First-principles data

We ran PET-OMAD-S (machine-learned potential) on SnSiO4 (space group Cmmm) (remark: without LO-TO splitting) and found that its highest phonon wavenumber at q = 0 (without LO–TO splitting) is 822 cm-1. We ran r2SCAN on Ir5Ni (space group P4/mmm) (+2% equibiaxial strain in (110), other strain components zero) (remark: without LO-TO splitting) and found that its highest phonon wavenumber at q = 0 (without LO–TO splitting) is 219 cm-1.